DFT results

Task: estimate the r2SCAN meta-GGA result for α-Ga2O3 (R-3c) with Ce on 6.25% of the Ga sites (2.6×10²¹ cm⁻³) (periodic array of neutral dopants, at the undoped r2SCAN lattice, no spin-orbit coupling) (remark: not checked against measurements; dopant states pin the Fermi level, so the carrier count is an estimate).
Answer: shift of the valence band edge on doping (aligned at the host's cores) -0.064 eV, spectral weight kept by the valence band edge 81 %, share of the valence band edge on Ce 4.0 %, spin splitting of the valence band edge (minority minus majority) 0.001 eV, shift of the conduction band edge on doping (aligned at the host's cores) 0.250 eV and spectral weight kept by the conduction band edge 84 %

Q: What does LAK on r2SCAN geometries give for BN in the cubic F-43m structure with 1.56% of the B atoms replaced by C (1.3×10²¹ cm⁻³) (regular array of uncharged dopant atoms, r2SCAN-optimized cell of the undoped host, site point group 3m, spin-orbit effects omitted) (remark: not checked against measurements)?
A: The shift of the valence band edge on doping (aligned at the host's cores) is 0.058 eV, the spectral weight kept by the valence band edge is 84 %, the share of the valence band edge on C is 0.7 %, the spin splitting of the valence band edge (minority minus majority) is 0.035 eV, the shift of the conduction band edge on doping (aligned at the host's cores) is -0.010 eV and the spectral weight kept by the conduction band edge is 91 %.

Task: estimate the r2SCAN meta-GGA result for BP:C (F-43m, N_C = 6.7×10²⁰ cm⁻³, 1.56% of B sites) (neutral dopants on a regular lattice, r2SCAN cell of the dopant-free crystal, SOC off) (remark: not checked against measurements).
Answer: shift of the valence band edge on doping (aligned at the host's cores) -0.035 eV, spectral weight kept by the valence band edge 99 %, share of the valence band edge on C 0.5 %, shift of the conduction band edge on doping (aligned at the host's cores) -0.096 eV, spectral weight kept by the conduction band edge 84 % and share of the conduction band edge on C 3.4 %

Q: What does LAK on r2SCAN geometries give for AlAs (F-43m) with Te on 1.56% of the As sites (3.4×10²⁰ cm⁻³) (periodic array of neutral dopants, at the undoped r2SCAN lattice, no spin-orbit coupling) (remark: not checked against measurements)?
A: The shift of the valence band edge on doping (aligned at the host's cores) is -0.022 eV, the spectral weight kept by the valence band edge is 99 %, the share of the valence band edge on Te is 1.0 %, the shift of the conduction band edge on doping (aligned at the host's cores) is -0.029 eV, the spectral weight kept by the conduction band edge is 99 % and the share of the conduction band edge on Te is 1.7 %.